First-principles data

MoAu3P2 (Pm) was studied in r²SCAN+rVV10, where its net moment equals 0.00 μB/atom.
Within DFT (r2SCAN), Nb3N2 (Immm) is found to have a net moment of 0.00 μB/atom.
Within DFT (r2SCAN), Sc2AlN3 (P-3m1) is found to have a net moment of 0.00 μB/atom.
TiTa2AgZnSn2Ge (C2) was studied in DFT (r2SCAN) (remark: the magnetic order is undecided), where its net moment equals 0.00 μB/atom.
Within r²SCAN+U, NiIn2O5 (R-3) is found to have a net moment of 0.00 μB/atom.
Within r²SCAN+U+rVV10, Co2ClF3 (P2/m) is found to have a net moment of 0.00 μB/atom.
Within r²SCAN+rVV10, NiSe (Cmc21) (remark: the magnetic order is undecided) is found to have a net moment of 0.00 μB/atom.
Within r²SCAN+rVV10, Cu2Zn3S4 (P21) is found to have a net moment of 0.00 μB/atom.